We ran MACE-MPA-0 (machine-learned potential) on thortveitite-type In2Si2O7 (+2% uniaxial strain parallel to [001]) and found that its strain energy per atom is 1.977 meV atom⁻¹ and its longitudinal stress in uniaxial tension (+) or compression (−) is 2.608 GPa.
We ran PET-OMat-S (machine-learned potential) on La4RhAg3 (space group Pmm2) (-0.75% biaxial strain in the (100) plane) and found that its strain energy per atom is 0.490 meV atom⁻¹ and its mean in-plane stress (negative in compression) is -0.393 GPa.
We ran DFT (r2SCAN) on Ti4VGe3 (space group I4/mcm) (+1.2% uniaxial strain parallel to [110]) and found that its electronic DOS in a window of about ±0.4 eV centered on the Fermi energy is 0.787 states/eV per atom, its strain energy per atom is 1.844 meV atom⁻¹ and its longitudinal stress in uniaxial tension (+) or compression (−) is 3.363 GPa.
When Cu2CdGeS4 (space group P1) is calculated with DFT (r2SCAN), the CBM effective mass is 0.14 m₀.